At the PBEsol level, Co5Ru13H2 [P3m1, trigonal] shows a mean atomic volume of 12 A^3/atom.
At the PBE level, YbMgSc4O8 [F-43m] shows a mean atomic volume of 13 A^3/atom.
According to r²SCAN+U, Mn2ScWO6 [P1] has a mean atomic volume of 12 A^3/atom.
According to r2SCAN, Fe8N7 [F-43m, cubic] has a mean atomic volume of 12 A^3/atom.